At the hybrid DFT (HSE06) level, a Si dangling bond (backed by two Si and one Ge) with added O near the interface of SiO2 on Si0.5Ge0.5(001) strained to Si (Si0.5Ge0.5 side of interface 2, d = 0.8 Å) (remark: one site in one model; shallow levels aren't counted; a lower structure may be missing; the passivant also bonds to other atoms) shows a charge state with the lowest formation energy at every Fermi level in the Si0.5Ge0.5 gap of -1 e. According to hybrid DFT (HSE06), a Si dangling bond (backed by one Ge, one O and one Si) with added O near the interface of HfO2/SiO2 on Si0.5Ge0.5(001) strained to Si (Si0.5Ge0.5 side, 0.6 Å from interface 1, i.e. the upper (001) face of Si0.5Ge0.5 meeting SiO2) (remark: one site in one model; shallow levels aren't counted; a lower structure may be missing; the passivant also bonds to other atoms) has a charge state with the lowest formation energy at every Fermi level in the Si0.5Ge0.5 gap of -1 e. According to HISS, Ge on Si's site near the interface of pseudomorphic Si0.5Ge0.5 on Si(001) (2.0 Å into the Si from interface 1, at a site bonded to 4 Si) (remark: one site in one model; shallow levels aren't counted) has a charge state with the lowest formation energy at every Fermi level in the Si0.5Ge0.5 gap of 0.00 e.